Simulation summary

| Compound | Symmetry | System | Method | Remark | Volume strain εV [%] |
|---|---|---|---|---|---|
| MgSiO₃ | R32 | at 2 GPa | r2SCAN meta-GGA | - | -0.856 |
| Ni₂B | I4/mcm | at 6 GPa | r2SCAN meta-GGA | - | -2.053 |
| GeSi₄ | I4̄m2 | at 0.5 GPa | HSE06 hybrid DFT | - | -0.529 |
| HfMoS₃Te | P3m1 | at 1 GPa | r2SCAN+D3(BJ) | - | -2.417 |
| ScInAl₂N₄ | P4̄m2 | at 10 GPa | r2SCAN meta-GGA | - | -5.061 |
| Pt₃Se₄Te₂ | P3m1 | at 1 GPa | r2SCAN+D3(BJ) | - | -2.143 |
| GaAlP₂ | R3m | at 6 GPa | r2SCAN meta-GGA | - | -5.739 |
| CdZn₂In₂O₆ | R3m | at 2.5 GPa | HSE06 hybrid DFT | - | -1.674 |
| PdNi2InSb | P3m1 | at 7.5 GPa | r2SCAN meta-GGA | - | -4.818 |
| Al₂B₃As₃Sb₂ | Imm2 | at 8 GPa | r2SCAN meta-GGA | doubtful: the k-mesh, or the interpolation on it, may be too coarse | -8.088 |
| Mg₃BN₃ | P4/mmm | at 16 GPa | r2SCAN meta-GGA | - | -9.778 |
| Pb2SnS2Te | P-3m1 | at 6 GPa | r2SCAN meta-GGA | - | -9.118 |
| BiAsSe3 | R3m | at 2 GPa | r2SCAN+D3(BJ) | - | -4.652 |
| ReNCl₄ | I4 | at 4 GPa | r2SCAN+rVV10 | - | -13.19 |
| Ge₂STe | R3m | at 4 GPa | r2SCAN+rVV10 | - | -8.108 |
| ScAl₂N₃ | P3m1 | at 8 GPa | r2SCAN meta-GGA | - | -3.995 |
| TiClI₃ | P6₃mc | at 6 GPa | HSE06+D3 | - | -31.69 |
| chalcopyrite CuAlS₂ | - | at 4 GPa | GGA-PBEsol | - | -3.949 |
| HfZrZnIn | I4/mmm | at 10 GPa | r2SCAN meta-GGA | - | -7.621 |
| ZrVBr₆ | P3̄1m | at 1.5 GPa | r2SCAN+D3(BJ) | - | -8.124 |
| Te2As2S | R-3m | at 4 GPa | rev-vdW-DF2 | - | -7.748 |
| WMo3SSe7 | P3m1 | at 6 GPa | r2SCAN+D3(BJ) | - | -8.707 |
| ScInN2 | P3m1 | at 12 GPa | r2SCAN meta-GGA | - | -11.66 |
| Ti₂Pt₂NiCuAl₂ | P4̄m2 | at 5 GPa | GGA-PBEsol | - | -2.507 |
| Pt5S3Se5Te2 | P3m1 | at 8 GPa | r2SCAN+D3(BJ) | - | -12.81 |
| MgCdO₂ | R3m | at 8 GPa | r2SCAN meta-GGA | - | -6.246 |
| WTe₃Se₈ | R3̄m | at 4 GPa | r2SCAN+rVV10 | - | -9.324 |
| GaAl₂N₃ | P3̄m1 | at 8 GPa | r2SCAN meta-GGA | - | -2.792 |
| Y₂LuAlO | P4/mmm | at 5 GPa | r2SCAN meta-GGA | - | -4.938 |
| Zn5S4Te | R3m | at 1.5 GPa | HSE06 hybrid DFT | - | -2.118 |
| SrPbP | P4/nmm | at 4.5 GPa | r2SCAN meta-GGA | - | -8.518 |
| Co4PtNi | P6/mmm | at 12 GPa | r2SCAN meta-GGA | - | -4.875 |